Computed values

Q: What does DFT-HSE06 give for a random alloy of Zn2MoO4(Se0.7Te0.3O3) in P21?
A: The bandgap to the lowest conduction state at the zone-edge wave vector (0, 0.5, 0.5) is 5.12 eV.